## InMg$_8$ [C2/m], spin-orbit: if heavy
r2SCAN with the coupling to phonons results
Sommerfeld coefficient γ in r2SCAN, with any correction for spin-orbit coupling: 10.24 mJ/(mol K²)

## BeCd$_3$S$_4$ [I-42m]
Boltzmann equation in r2SCAN results
share of the lattice thermal conductivity that is tunnelling between modes at 300 K by the Boltzmann equation in r2SCAN: 1.41 %
ratio of the best direction's lattice thermal conductivity to the worst's at 300 K by the Boltzmann equation in r2SCAN: 1.14
lattice thermal conductivity in its worst direction at 300 K by the Boltzmann equation in r2SCAN: 5.90 W/(m K)
mean width of the phonons, as a share of their frequency, in r2SCAN at 300 K: 1.3 %
mean lattice thermal conductivity in r2SCAN at 300 K: 6.44 W/(m K)

## Ga$_2$SiTe [I-42d]
AMSET without the carriers' screening of phonons (r2SCAN's bands fitted to HSE06's, with spin-orbit coupling) results
share of polar phonons in the pure crystal's scattering of holes at 600 K: 89 %
ratio of the best axis's peak power factor with holes at 600 K by AMSET to the worst axis's at that doping: 1.1
peak power factor with holes at 600 K by AMSET along the best axis: 32.5 μW/(cm K²)
conductivity with 10¹⁹ holes per cm³ at 600 K by AMSET: 131 S/cm
mobility with 10¹⁹ holes per cm³ at 600 K by AMSET: 82 cm²/(V s)

## InPa [P4/mmm]
DFT-LDA results
volume: 22.7 Å³/atom

## LiSr4In3 [R-3m], (01-18) surface
r2SCAN+rVV10 results
work function: 3.11 eV

## Hg$_2$Pd$_5$Y [I4/mmm]
r2SCAN meta-GGA results
net magnetic moment: 0.00 μB/atom

## LiGeBO$_4$ [I-4]
HSE06 hybrid DFT results
theoretical band gap: 6.79 eV

## SnTi$_2$CaO$_6$ [Pmn2$_1$]
r2SCAN meta-GGA results
net magnetic moment: 0.00 μB/atom

## Ag2CdGeO4 [I-4]
HSE06 with spin-orbit coupling results
inversion energy by HSE06 (negative if inverted): 1.53 eV
band gap by HSE06 with spin-orbit coupling: 0.81 eV
topological band gap by HSE06: 0.00 eV

## V$_3$Te$_2$ [I4/mmm]
r2SCAN+rVV10 results
volume: 19.8 Å³/atom

## PbNiB$_2$O$_6$ [R-3]
r2SCAN+U results
net magnetic moment: 0.00 μB/atom

## Al$_3$FeSi$_2$ [Pbcn]
r2SCAN meta-GGA results
bulk modulus: 126 GPa

## ZrY$_3$N$_4$ [R-3m], (01-15)-oriented surface
r2SCAN meta-GGA results
work function: 2.22 eV

## Mo$_2$Ba$_3$O$_9$ [R-3c]
r2SCAN's bands fitted to HSE06's (with spin-orbit coupling) results
band gap of the bands used, in HSE06 with spin-orbit coupling: 4.21 eV

## GaZn$_2$CuTe$_4$ [I-42m]
r2SCANh results
electronic permittivity: 8.48
lowest optical vibration at Γ: 59 cm⁻¹
highest vibration at Γ, with the longitudinal shift: 218 cm⁻¹

## PtTeBr$_2$ [P-1], (110)-oriented surface
r2SCAN+rVV10 results
surface energy: 0.27 J/m2

## SiTe [P-3m1], temperature: 300
r2SCAN+rVV10 results
remark: without scattering by electrons; metallic, and in good metals electrons carry most of the heat; the lattice part leaves out scattering by electrons, so may be too high
lattice thermal conductivity in r2SCAN with dispersion forces at 300 K in the best direction: 5.5 W/(m K)
mean lattice thermal conductivity with one isotope of each element at 300 K by the Boltzmann equation in r2SCAN: 3.91 W/(m K)
lattice thermal conductivity along a at 300 K by the Boltzmann equation in r2SCAN: 5.46 W/(m K)
lattice thermal conductivity along b at 300 K by the Boltzmann equation in r2SCAN: 5.46 W/(m K)
lattice thermal conductivity along c at 300 K by the Boltzmann equation in r2SCAN: 0.73 W/(m K)

## Zr$_2$GeTe [P6$_3$/mmc]
r2SCAN meta-GGA results
shear modulus: 47 GPa
Young's modulus: 120 GPa

## Mo$_3$B$_4$ [Immm]
r2SCAN meta-GGA results
formation energy: -0.43 eV/atom

## Mo$_5$Ag$_4$O$_{17}$ [P-1]
r2SCAN meta-GGA results
density: 5.45 g/cm³
energy above competing phases: -2 meV/atom
cohesive energy: 5.06 eV/atom

## Mg$_2$CaSb$_2$ [P-3m1]
HSE06 hybrid DFT results
theoretical least direct gap: 2.05 eV
theoretical band gap with spin-orbit coupling: 1.15 eV
density: 3.88 g/cm³
energy above competing phases: -95 meV/atom
experiment: density = 3.95 g/cm³ (Al2CaSi2 type, direct density measurement)

## NiAs-type ScTe
r2SCAN, Reuss's bound at 300 K results
Reuss bulk modulus at 300 K by r2SCAN: 61.4 GPa

## InCdPSe [Pmn2$_1$], temperature: 300
r2SCAN+rVV10 results
lattice thermal conductivity along c at 300 K by the Boltzmann equation in r2SCAN: 7.68 W/(m K)

## TiSc$_2$N$_3$ [P-3m1], spin-orbit: if heavy
r2SCAN meta-GGA results
logarithmic mean energy of the phonons that couple in r2SCAN, with any correction for spin-orbit coupling: 39.9 meV
London penetration depth without defects in r2SCAN, with any correction for spin-orbit coupling: 53 nm
coherence length without defects: 1649 nm
product of λ and the phonons' mean square energy in r2SCAN, with any correction for spin-orbit coupling: 821 meV²

## NbCuN$_2$ [R-3m]
r2SCANh results
formation energy: -0.60 eV/atom

## CaV$_2$As$_2$O$_8$F$_2$ [C2], temperature: 300
Boltzmann equation in PET-OMat, on a structure that the potential relaxed and DFT didn't results
remark: without scattering by spins
mean lattice thermal conductivity at 300 K by the Boltzmann equation in a learned potential: 2.30 W/(m K)
lattice thermal conductivity in its best direction at 300 K by the Boltzmann equation in a learned potential: 2.59 W/(m K)
lattice thermal conductivity in its worst direction at 300 K by the Boltzmann equation in a learned potential: 1.83 W/(m K)
ratio of the best direction's lattice thermal conductivity to the worst's at 300 K by the Boltzmann equation in a learned potential: 1.42
mean lattice thermal conductivity with one isotope of each element at 300 K by the Boltzmann equation in a learned potential: 2.30 W/(m K)
lattice thermal conductivity along a at 300 K by the Boltzmann equation in a learned potential: 2.27 W/(m K)

## SbIO$_5$ [C2/c]
HSE06 hybrid DFT results
formation energy: -0.60 eV/atom

## RhNi$_2$ [Immm]
DFT (PBEsol) results
mean spin polarisation of a current that phonons alone scatter: 57 %
largest spin polarisation along any direction of a current that phonons alone scatter: 68 %
size of the mean spin polarisation of a current that phonons alone scatter: 57 %
phonon-limited resistivity at 300 K along the best direction: 5.73 μΩ cm

## InAsSe [Pnma]
HSE06 hybrid DFT results
complexity factor of the holes in HSE06: 2.8
hole mass in HSE06, in the lightest direction: 0.34 mₑ
hole mass in HSE06, in the heaviest direction: 1.86 mₑ
least vertical distance from the holes' band to the next, near its edge, in HSE06: 0.00 eV
assured complexity factor of the holes in HSE06: 2.8
assured density-of-states mass of the holes in HSE06: 1.18 mₑ

## BaPo [Fm-3m]
r2SCAN meta-GGA results
volume: 46.7 Å³/atom

## Hg$_2$MgTe$_3$ [Imm2], temperature: 600, bands: hse06, carriers: electrons, doping: 19
AMSET without the carriers' screening of phonons (r2SCAN's bands fitted to HSE06's, with spin-orbit coupling) results
Seebeck coefficient with 10¹⁹ electrons per cm³ at 600 K by AMSET: -107 μV/K
peak power factor with electrons at 600 K by AMSET: 3.4 μW/(cm K²)
peak power factor with electrons at 600 K by AMSET along the best axis: 3.8 μW/(cm K²)
ratio of the best axis's peak power factor with electrons at 600 K by AMSET to the worst axis's at that doping: 1.2
peak figure of merit with electrons at 600 K for an assumed lattice: 0.18

## USr$_3$O$_6$ [P2$_1$/c]
r2SCAN meta-GGA results
bulk modulus: 102 GPa